First-principles data

When the reaction O-H* + Si2H6 → O-SiH3* + SiH4 (first ligand exchange) on a-InGaZnO4 at a surface coverage of 6.9 OH/nm² (1.16 nm² cell) is calculated with r2SCAN+rVV10 (remark: one patch of a glass that a learned potential made), the Hirshfeld partial charge of the reacting H at the TS is 0.10 e, the ε_HOMO of the product slab relative to the vacuum level after removal of any volatile product is -5.91 eV, the slab ε_LUMO referenced to the vacuum level (after the step, any evolved gas removed) is -4.09 eV and the μ_after − μ_before for the surface in this step (per cell, outward component, without any gaseous product) is -0.07 e Å.